Compound & System & Method & Remark & Result \\
\hline
interstitial O atom close to the interface between Al$_{2}$O$_{3}$ and 4H-SiC(0001) & 0.4 Å into the amorphous Al2O3 from interface 2, the C face, (000-1), of 4H-SiC against Al2O3, bonded to 1 C + 2 Si at charge +2, bonded to 1 Al + 1 C at charge -2 & TASK & one site in one model; shallow levels aren't counted; includes a wider rearrangement of the stack; involves a charge that breaks a bond of the interface's own & stable charge with the Fermi level at the VBM of 4H-SiC 0.00 e; stable charge with the Fermi level at the CBM of 4H-SiC -2 e \\
an extra Ni atom in amorphous HfSiO4 & charge 0, mean over cells' lowest sites & HSE06 on r2SCAN geometries & not checked against measurements; a learned potential made the glass & solution energy (against a free Ni atom) -1.68 eV \\